First-principles data

PtSe4Ti, titanium-site tantalum in a sheet, 1 in 6 | DFT-HSE06 (remark: doubtful: it includes the strain energy of another functional's geometry) | substitution energy: 1.6 eV
H4Mg2Ru in Cmcm, orthorhombic, magnesium-site lithium, 1 in 16 | DFT-r2SCAN | calculated widest gap near the Fermi level: 1.062 eV | calculated gap between filled and empty levels: 0.000 eV
Ir4Ni5 in I4/mmm, (110) surface, 5.5 Å film | HSE03 | calculated band gap: 0.0 eV
BrCs3H2 in P-3m1, trigonal, cesium-site barium (next to 6 H), 1 in 12 | DFT-HSE06 | calculated gap between filled and empty levels: 0.000 eV
FePt2 in P63/mmc, hexagonal, (11-20)-oriented surface, 8.6 Å film | DFT-r2SCAN | magnetic moment: 1.4 μB per atom
Co2Ga3V in P4/mmm, tetragonal | DFT-PBEsol (remark: without LO-TO splitting) | highest zone-center phonon: 279 cm⁻¹
Tl8S2TeSe in P-1 | PET-MAD-S 1.6 (machine-learned potential) | shear modulus (Hill average): 9.04 GPa | Young's modulus (Hill average): 23.07 GPa | highest zone-centre vibration of the computed cell: 173.7 cm⁻¹ | energy of mixing from Tl4SSe and Tl4STe in the C2/m structure: 2.503 meV/atom | Poisson's ratio (Hill average): 0.276 | longitudinal speed of sound in a polycrystal: 1.911 km/s
Cd2S6SeZn5 in R3m, rhombohedral, neutral antisite selenium on the zinc sublattice (site 1 of 5), 42-atom cell, from the pure elements | r2SCAN+rVV10 | formation energy: 3.8 eV
IrScY in P-62m, hexagonal, (10-10)-oriented surface, 18.3 Å film | DFT-PBEsol | work function: 3.0 eV
F3HMgRb2 in Immm, orthorhombic, (100)-oriented surface, 10.1 Å film | DFT-r2SCAN | surface energy: 0.4 J/m²
CoSn2 in I4/mcm | r2SCAN+SOC | density of states within about 0.4 eV of the Fermi level: 0.489 states/eV per atom
F6RuTl in R-3m, rhombohedral | SCAN+rVV10 | magnetic moment: 0.4 μB per atom
Li2TlCl3 in Immm, (010) surface, 7.7 Å film | vdW-DF-C09 | ionization energy: 6.1 eV
AuCuPt2 in R-3m, rhombohedral | EAM (force field) | lowest optical phonon at the zone centre (negative if imaginary): 43.88 cm⁻¹
LaAg3Sb2 in P-3m1 | DFT-PBEsol | lowest optical phonon at the zone centre (negative if imaginary): 62.25 cm⁻¹
BMg2Pt6 in Fm-3m, cubic, neutral antisite magnesium on the platinum sublattice, 36-atom cell | DFT-r2SCAN | density of states within about 0.4 eV of the Fermi level: 0.309 states/eV per atom